DFT results

pristine (1̄11) facet of m-ZrO₂, Cl atom (bonded to Si, and to Zr of the surface) of intact adsorbed SiH2Cl2, θ = 0.75 nm⁻² by r2SCAN+rVV10 (remark: at best metastable, as a reacted form is lower) → bond length Cl-Si 2.20 Å, bond length Cl-Zr (to the surface) 2.86 Å, height above the adsorbate-free surface's top heavy atom 1.4 Å
bare β-Si3N4(0001), Cl atom (bonded to Si of the surface; one of 2 alike) of reacted Cl2 (split into 2 × Cl (on Si)), coverage 0.67 per nm² by r2SCAN+rVV10 (remark: the surface is metastable, as it has a lower form; other products may be lower) → bond length Cl-Si (to the surface) 2.01 Å, height above the adsorbate-free surface's top heavy atom 1.5 Å
clean α-Al₂O₃(0001), Cl atom (in Cl3Si; bonded to Si) of the adsorbed product of the step SiCl3* → SiCl2* + Cl* (earlier: Si2Cl6 dissociates at its bond to SiCl3; SiCl3 = trichlorosilyl), θ = 0.73 nm⁻² by r2SCAN+rVV10 (remark: the product may have lower forms) → bond length Cl-Si 2.09 Å, height above the adsorbate-free surface's top heavy atom 4.8 Å
pristine Pt(111), Cl atom (in Cl3Si; bonded to Si, and to Pt of the surface) of reacted SiHCl3 (split into Cl3Si (on Pt) and H (on Pt)), θ = 0.94 nm⁻² by r2SCAN+rVV10 (remark: other products may be lower) → bond length Cl-Si 2.11 Å, bond length Cl-Pt (to the surface) 2.71 Å, height above the adsorbate-free surface's top heavy atom 2.7 Å